Within ωB97M-V//r2SCAN+rVV10, the reaction O-H* + Ru(EtCp)2 → O-Ru(EtCp)* + EtCpH (Ru(EtCp)2 = bis(ethylcyclopentadienyl)ruthenium) at a full inhibitor layer of butylphosphonic acid (bound by BuPO3H2 + OH* → PC4H10O3* + H2O; 3.3 per nm²) on amorphous HfO₂ surface bearing 6.7 OH groups per nm² (supercell area of 1.19 nm²) (remark: not checked against measurements; one patch of a glass that a learned potential made) is found to have a transition-state energy referenced to the reactants at infinite separation of 2.88 eV, an activation energy from the adsorbed state of 3.82 eV, a shift of the transition-state energy by the inhibitor, inhibited less uninhibited surface, each at its best site of 1.97 eV, an energy change of reaction from isolated reactants to adsorbed products of 2.83 eV and an energy of the separated products relative to the separated reactants of 2.00 eV.

The reaction [C2H2N3]* + Ru(EtCp)2 → EtCp* + [C2H2N3]Ru(EtCp)* (Ru(EtCp)2 = bis(ethylcyclopentadienyl)ruthenium) at a full inhibitor layer of 1,2,4-triazole (bound by triazole → C2H2N3* + ½ H2; 5.6 per nm²), less one molecule per cell, on bare TiN(100) (1.78 nm² cell) was studied in optB88-vdW//r2SCAN+rVV10 (remark: not checked against measurements; a lower path may exist; from a constrained structure, not a true saddle), where its transition-state energy referenced to the reactants at infinite separation equals 4.65 eV and its activation energy from the adsorbed state equals 5.81 eV.

Within HSE06-D3(BJ)//r2SCAN+rVV10 with a ωB97M-V cluster correction, the etch step (*Si)SiCl3 + Cl(g) → *Si• + SiCl4(g) (Cl• breaking the last Si-Si back bond; once the site has reacted with 2 Cl2; Ge in place of one of the site's Si neighbours) on Si(100)-(2×1) surface with every surface dimer terminated by one Cl per atom (cell area 1.18 nm²) (remark: r2SCAN+rVV10 missed its lab check on barriers; a lower path may exist; includes the strain of a crowded layer; semilocal DFT tends to lower or remove radicals' barriers; without the halogen atom's spin-orbit coupling) is found to have an energy of the TS referenced to the separated reactants of 0.45 eV.

Within HSE06-D3(BJ)//r2SCAN+rVV10, the reaction [C5H7O2]* + TiCl4 → Cl* + [C5H7O2]TiCl3 at a full inhibitor layer of acetylacetone (enol) (bound by Hacac + NH2* → C5H7O2* + NH3; 3.4 per nm²), less one molecule per cell, on amorphous Si₃N₄ with 4.3×10¹⁴ cm⁻² NH₂ and 4.3×10¹⁴ cm⁻² NH (supercell area of 1.16 nm²) (remark: not checked against measurements; its edge-sharing tetrahedra may be unusually reactive; one patch of a glass that a learned potential made; the slab has a lower form) is found to have a transition-state energy referenced to the reactants at infinite separation of 1.66 eV, an activation energy from the adsorbed state of 2.75 eV, an energy change of reaction from isolated reactants to adsorbed products of 0.05 eV and an energy of the separated products relative to the separated reactants of -0.14 eV.

Within optB88-vdW//r2SCAN+rVV10, the reaction HfCp(NMe2)3 → Hf(C5H5)(NMe2)2* + NMe2* (HfCp(NMe2)3 = (cyclopentadienyl)tris(dimethylamido)hafnium) at a full inhibitor layer of (dimethylamino)trimethylsilane (bound by SiMe3(NMe2) → SiC5H14N* + ½ H2; 1.9 per nm²) on clean ruthenium (0001) surface (supercell area of 1.57 nm²) (remark: not checked against measurements; from a constrained structure, not a true saddle; the inhibitors move aside, over an unknown barrier) is found to have a transition-state energy referenced to the reactants at infinite separation of 1.41 eV, an activation energy from the adsorbed state of 1.96 eV and a shift of the transition-state energy by the inhibitor, inhibited less uninhibited surface, each at its best site of 3.12 eV.

The reaction WF6 → WF5* + F* at a full inhibitor layer of acetic acid (bound by AcOH + OH* → C2H3O2* + H2O; 3.4 per nm²) on amorphous SiO₂ surface bearing 4.1 OH groups per nm² (supercell area of 1.45 nm²) was studied in r2SCAN+rVV10 (remark: not checked against measurements; one patch of a glass that a learned potential made; the slab has a lower form), where its transition-state energy referenced to the reactants at infinite separation equals 0.61 eV, its activation energy from the adsorbed state equals 1.06 eV and its shift of the transition-state energy by the inhibitor, inhibited less uninhibited surface, each at its best site equals 0.33 eV.

The reaction [C4H10N]* + HfCl4 → Cl* + [C4H10N]HfCl3 at a full inhibitor layer of butylamine (bound by BuNH2 → C4H10N* + ½ H2; 6.1 per nm²) on bare Cu(111) (1.48 nm² cell) was studied in rev-vdW-DF2//r2SCAN+rVV10 (remark: not checked against measurements; from a constrained structure, not a true saddle), where its transition-state energy referenced to the reactants at infinite separation equals 2.55 eV and its activation energy from the adsorbed state equals 2.81 eV.

The reaction O-H* + Ru(tmm)(CO)3 → O-Ru(CO)3(tmm·H)* (Ru(tmm)(CO)3 = tricarbonyl(trimethylenemethane)ruthenium) at a full inhibitor layer of trimethoxy(propyl)silane (bound by Si(nPr)(OMe)3 + H* → SiC5H13O2* + CH4O; 1.6 per nm²), less one molecule per cell, on amorphous Ta₂O₅ surface bearing 4.7 OH groups per nm² (supercell area of 1.27 nm²) was studied in HSE06-D3(BJ)//r2SCAN+rVV10 (remark: not checked against measurements; one patch of a glass that a learned potential made; the slab has a lower form), where its transition-state energy referenced to the reactants at infinite separation equals 0.44 eV, its activation energy from the adsorbed state equals 1.22 eV, its shift of the transition-state energy by the inhibitor, inhibited less uninhibited surface, each at its best site equals 0.30 eV and its energy change of reaction from isolated reactants to adsorbed products equals -0.95 eV.

Within r2SCAN on r2SCAN+rVV10 geometries, the reaction Al-O + NH3 → Al-NH2 + H-O of one molecule with one Al-O bond in amorphous-phase Zr₂Al₂O₇ (at one 1.83 Å bond chosen for a low-energy saddle point, where the Al under attack has 5 O neighbours and the leaving O has 2 Al and 1 Zr, its other bonds lying at 111° and 127° to this one) (remark: barely checked against measurements; a learned potential made the glass; other bonds change too; probably about 0.2 eV too low, to judge by coupled cluster on molecules; the search is unsure in glasses with a metal; the attacked bond doesn't fully break) is found to have a reaction barrier measured from the free molecule and the empty glass of 1.32 eV and a transition-state energy above the molecule's lowest state beside the bond of 1.30 eV.

The reaction Ru(dmpd)2 → Ru(dmpd)* + dmpd* (with further changes of bonds; Ru(dmpd)2 = bis(2,4-dimethylpentadienyl)ruthenium) on clean (001) surface of C54-type TiSi₂ (supercell area of 1.57 nm²) was studied in rev-vdW-DF2//r2SCAN+rVV10 (remark: r2SCAN+rVV10 missed its lab check on barriers; a higher saddle may lie on the way; other bonds change too; the saddle may be that of another motion; the slab has a lower form), where its transition-state energy referenced to the reactants at infinite separation equals -1.73 eV.

Within rev-vdW-DF2//r2SCAN+rVV10, the reaction [C2H3O2]* + MoCp2H2 → H* + [C2H3O2]MoH(C5H5)2* (MoCp2H2 = bis(cyclopentadienyl)dihydridomolybdenum) at a full inhibitor layer of acetic acid (bound by AcOH → C2H3O2* + ½ H2; 7.4 per nm²), less one molecule per cell, on bare W(110) (1.48 nm² cell) (remark: not checked against measurements; from a constrained structure, not a true saddle) is found to have a transition-state energy referenced to the reactants at infinite separation of 7.57 eV and an activation energy from the adsorbed state of 7.95 eV.

The reaction Si-O + HF → Si-F + H-O of one molecule with one Si-O bond in PSG with a 1:8 P:Si atomic ratio (modeled as Si₃₂P₄O₇₄) (one representative site, d(Si–O) = 1.62 Å, ∠Si–O–Si = 148°, attacked Si bound to 4 O, leaving O to 2 Si) was studied in PBE0-D3(BJ) on r2SCAN+rVV10 geometries (remark: barely checked against measurements; the glass is a bond-switching model; probably about 0.2 eV too low, to judge by coupled cluster on molecules), where its reaction barrier measured from the free molecule and the empty glass equals 1.25 eV and its transition-state energy above the molecule's lowest state beside the bond equals 1.43 eV.

The reaction O-H* + Si2Cl6 → O-Si(SiCl3)Cl2* + HCl (first ligand exchange; SiCl3 = trichlorosilyl) on amorphous InGaZnO₄ with 6.9 OH groups per square nanometer (surface supercell of 1.16 nm²) was studied in r2SCAN+rVV10 (remark: this method missed its lab check on barriers; a barrierless path may exist; one patch of a glass that a learned potential made), where its apparent barrier referenced to separated reactants equals -0.95 eV and its reverse reaction barrier relative to the adsorbed product state equals 0.35 eV.

Within r2SCAN on r2SCAN+rVV10 geometries, the reaction Hf-N + NH3 → Hf-NH2 + H-N of one molecule with one Hf-N bond in amorphous-phase Hf₂Si₂O₅N₂ (average of 3 typical bonds) (remark: barely checked against measurements; a learned potential made the glass; probably about 0.2 eV too low, to judge by coupled cluster on molecules; the search is unsure in glasses with a metal; at some sites the attacked bond doesn't fully break; at some sites a higher saddle may lie on the way; at some sites it includes a lasting rearrangement of the glass) is found to have a reaction barrier measured from the free molecule and the empty glass of 2.11 eV.

Within r2SCAN+rVV10, the reaction Mo(cht)(CO)3 → Mo(cht)(CO)2* + CO (Mo(cht)(CO)3 = tricarbonyl(cycloheptatriene)molybdenum) at a full inhibitor layer of acetylacetone (enol) (bound by Hacac + OH* → C5H7O2* + H2O; 3.6 per nm²) on amorphous Al2O3 with 7.2 OH per nm² (1.11 nm² cell) (remark: not checked against measurements; a surface atom is drawn up, over an unknown barrier; an unconfirmed saddle; one patch of a glass that a learned potential made; the slab has a lower form) is found to have a transition-state energy referenced to the reactants at infinite separation of 2.02 eV, an activation energy from the adsorbed state of 2.71 eV and a shift of the transition-state energy by the inhibitor, inhibited less uninhibited surface, each at its best site of 1.83 eV.

The reaction Si-C + H2O → Si-OH + H-C of one molecule with one Si-C bond in amorphous Si₄₆N₃₂C₂₆H₂₈ (SiCN:H, [H] = 21 at.%) (one bond selected for low E_TS, r = 1.92 Å, θ(Si–C–X) = 84°/111°/113°, nearest neighbors of attacked Si: 2 N and 2 C, of leaving C: 1 H and 3 Si) was studied in PBE0-D3(BJ) on r2SCAN+rVV10 geometries (remark: barely checked against measurements; the glass is a bond-switching model; other bonds change too; this glass's gap and easiest reactions may be those of defects; probably about 0.2 eV too low, to judge by coupled cluster on molecules; the highest of 2 saddles; a higher saddle may lie on the way; counted from a lower form of the glass), where its reaction barrier measured from the free molecule and the empty glass equals 0.43 eV.

The reaction Si-H + HF → Si-F + H2 of one molecule with one Si-H bond in hydrogenated amorphous silicon, with 10% H (modelled as H12Si108) (lowest found in a search over such bonds) was studied in rev-vdW-DF2 on r2SCAN+rVV10 geometries (remark: barely checked against measurements; a learned potential made the glass; some cells of the glass have a lower form; probably about 0.2 eV too low, to judge by coupled cluster on molecules), where its reaction barrier measured from the free molecule and the empty glass equals 0.94 eV.

Within r2SCAN+rVV10, the reaction Si-O + H2O → Si-OH + H-O of one molecule with one Si-O bond in a-SiOCN containing 11 at.% H (Si₄₀O₄₀N₁₈C₁₀H₁₄ cell) (lowest among the bonds of this kind examined) (remark: barely checked against measurements; the glass is a bond-switching model; probably about 0.2 eV too low, to judge by coupled cluster on molecules) is found to have a reaction barrier measured from the free molecule and the empty glass of 0.23 eV.

Within ωB97M-V//r2SCAN+rVV10, the reaction O-H* + Ru(tmm)(CO)3 → O-Ru(CO)3(tmm·H)* (Ru(tmm)(CO)3 = tricarbonyl(trimethylenemethane)ruthenium) at a full inhibitor layer of butanethiol (bound by BuSH + OH* → C4H9S* + H2O; 3.0 per nm²) on hydroxylated m-ZrO₂(1̄11) with 4.5 bridging OH/nm² (supercell area of 1.33 nm²) (remark: not checked against measurements) is found to have a transition-state energy referenced to the reactants at infinite separation of 0.42 eV, an activation energy from the adsorbed state of 1.43 eV and a shift of the transition-state energy by the inhibitor, inhibited less uninhibited surface, each at its best site of -0.03 eV.

The reaction O-H* + HfCl4 → O-HfCl3* + HCl at a full inhibitor layer of butanethiol (bound by BuSH + OH* → C4H9S* + H2O; 5.6 per nm²), less one molecule per cell, on Cu₂O(100) with bridging OH at an areal density of 5.6/nm², standing in for copper's native oxide (supercell area of 1.43 nm²) was studied in r2SCAN+rVV10 (remark: not checked against measurements), where its transition-state energy referenced to the reactants at infinite separation equals 0.43 eV, its activation energy from the adsorbed state equals 0.85 eV, its shift of the transition-state energy by the inhibitor, inhibited less uninhibited surface, each at its best site equals 1.36 eV, its energy change of reaction from isolated reactants to adsorbed products equals 0.31 eV and its energy of the separated products relative to the separated reactants equals 0.36 eV.

The reaction La-O + NH3 → La-NH2 + H-O of one molecule with one La-O bond in amorphous LaAlO3 (at one 2.79 Å bond picked for a low transition state, with the attacked La bonded to 6 O, and the leaving O to 4 La at angles of 87°, 127° and 130° to the bond) was studied in rev-vdW-DF2 on r2SCAN+rVV10 geometries (remark: barely checked against measurements; a learned potential made the glass; other bonds change too; probably about 0.2 eV too low, to judge by coupled cluster on molecules; the search is unsure in glasses with a metal; the attacked bond doesn't fully break), where its reaction barrier measured from the free molecule and the empty glass equals -0.26 eV and its transition-state energy above the molecule's lowest state beside the bond equals 0.46 eV.

Within r2SCAN+rVV10, the reaction P-O + H2 → P-H + H-O of one molecule with one P-O bond in amorphous Si₂₈B₆P₄O₇₅ (BPSG, 3 B : 2 P : 14 Si) (average of 3 typical bonds) (remark: barely checked against measurements; the glass is a bond-switching model; probably about 0.2 eV too low, to judge by coupled cluster on molecules; the H passes by way of another atom; at some sites a higher saddle may lie on the way) is found to have a reaction barrier measured from the free molecule and the empty glass of 2.15 eV and a transition-state energy above the molecule's lowest state beside the bond of 2.13 eV.